First-principles data

According to transition-state theory on r2SCAN+rVV10 (no better than guessing on published processes), the initial uptake of (diisopropylamino)silane after the inhibitor aniline (100 Pa; a layer with a one-molecule gap in each cell wherever it stays) on clean Mo(110) compared with amorphous SiO₂ with an OH density of 4.1 nm⁻² (precursor at 10 Pa) (remark: this method missed its lab check on sticking probabilities; first steps on ideal surfaces, not a film's selectivity; one patch of a glass that a learned potential made; the reference surface relaxed to a lower form; the slab has a lower form; this approach missed its lab check on selectivity; uptake on Mo(110) may be too high) has a log10 of the uptake rate on Mo(110) over that on SiO2 (150 °C) of 0.0, a log10 of the uptake rate on Mo(110) over that on SiO2 (250 °C) of 0.4 and a log10 of the uptake rate on Mo(110) over that on SiO2 (350 °C) of 1.2.